* Sr2CaAs2 (P-3m1, #164): DFT-LDA elastic Debye temperature 226.1 K
* K2CsBr3 (P-3m1, #164): rev-vdW-DF2 computed band gap 4.08 eV
* Nb2HfYGe2 (P4mm, #99): BEEF-vdW volume 19.8 Å³/atom
* GaAl4As2Sb3 (I-4m2): GGA-PBEsol (remark: doubtful) static permittivity 14.6
* Pb6S5Te (C2/m, #12): AM05 volume 27.2 Å³/atom
* cubic perovskite FeSrO3 (Pm-3m, #221), +4.5% uniaxial strain along [001], other dimensions held: HSE lowest optical phonon at the zone centre (negative if imaginary) 93.66 cm⁻¹
* PbSn2Si5 (P-42m, #111): GFN1-xTB (tight binding) volume 26.7 Å³/atom
* ZrSiC2 (P3m1, #156), at 2.5 GPa: SOGGA11 volume 13.1 Å³/atom
* GaMg2 (P4/nmm, #129): HSE density of states within about 0.2 eV of the Fermi level 0.313 states/eV per atom
* GaRu3NbTi (Amm2, #38), +3% uniaxial strain along [001]: WC density of states within about 0.2 eV of the Fermi level 0.204 states/eV per atom
* InSnNi2 (P4/mmm, #123): HSE bulk modulus 131 GPa
* BaClBr (R-3m): HSE lattice constant a 5.323 Å, lattice constant c 26.27 Å, density 3.905 g/cm³, mean distance to the nearest neighbour 3.185 Å; vs expt.: BaClBr (Pnma): density = 4.5 g/cm³ (Eu-doped)
* ordered Rb0.75K0.25I (Cmmm, #65), -1% biaxial strain in the (001) plane: r²SCAN+D3(BJ)-ATM energy relative to the unstrained cell 0.673 meV/atom, mean in-plane stress, positive in tension -0.227 GPa
* Ti4CO (P2/m, #10): r²SCAN energy of formation -1.39 eV/atom
* TaNb3Mo3Al (R3): r²SCAN resistivity from phonons at 300 K (in the basal plane) 55.76 μΩ cm, resistivity from phonons at 300 K (along c) 54.08 μΩ cm, electron-phonon coupling constant λ 0.595, electrons' mean free path at 300 K 3.295 nm
* MoTa5 (P-3m1, #164): EAM (force field) bulk modulus 203 GPa
* Au3Fe (I4/mmm, #139): GGA-PBEsol longitudinal speed of sound in a polycrystal 3.569 km/s, transverse speed of sound in a polycrystal 1.381 km/s, elastic Debye temperature 185.5 K
* CaMg3H4N4 (P2): GGA-PBEsol volume 10.4 Å³/atom
* Y2SeO5 (Aem2, #39): rVV10 computed band gap 2.79 eV
* Ca2LiSbO (P4/mmm, #123): PBEsol+D3 computed smallest direct gap 0.185 eV
* AuCaSi3 (I4mm, #107), on the lattice of CaCuSi3: GGA-PBEsol computed band gap 0.00 eV
* ordered Rb0.5Li0.5Cl (Cmcm, #63): B3PW91 computed band gap 6.90 eV
* IrCuMg4 (P4/mmm): r²SCAN phonon-limited resistivity at 300 K 6.6 μΩ cm
* AgInAt4 (I-4): r²SCAN mean electron mass 0.27 m_e